DFT results

Within r²SCAN (Freysoldt), Zr–VO–Al complex (threefold O site) in polar-phase HfO2 for Δμ(O) = −4.4 eV is found to have a thermal trap depth of the first electron of 1.71 eV, a defect relaxation energy for the first captured electron of 1.04 eV and an E_bind of 1.22 eV.